Computed values

Q: What does PBEsol give for TiO2 in the rutile structure with In on 2 of the Ti sites and H on 2 of the interstitial sites in 8 formula units (zero-stress geometry in Pm, lowest-energy atomic arrangement found, directions of the perfect rutile cell, taking a ≤ b) (remark: not checked against measurements; undoped rutile TiO2 comes out much too soft; includes local shifts around the defects)?
A: The mean Ti polar displacement along the a axis is 0.003 Å, the avg. Ti polar shift ∥ b is 0.057 Å and the average c-axis polar displacement of titanium atoms is 0.000 Å.

Q: What does PBEsol give for perovskite CaTiO3 with 1 Bi and 1 K for Ca per 8 formula units (lowest in energy of the configurations tested, no applied stress, space group Pm, referred to pseudocubic axes a ≤ b ≤ c) (remark: not checked against measurements; the perovskite cell's tilts and polarity may come from its cation order; functionals give different space groups; includes local shifts around the defects)?
A: The mean Ti polar displacement along the a axis is 0.000 Å, the avg. Ti polar shift ∥ b is 0.050 Å and the average c-axis polar displacement of titanium atoms is 0.185 Å.